formula; symmetry; functional; remark; highest Γ-point phonon frequency [1/cm]
Ag3RhTiHf; P4mm; SevenNet-l3i5 (machine-learned potential); without LO-TO splitting; 193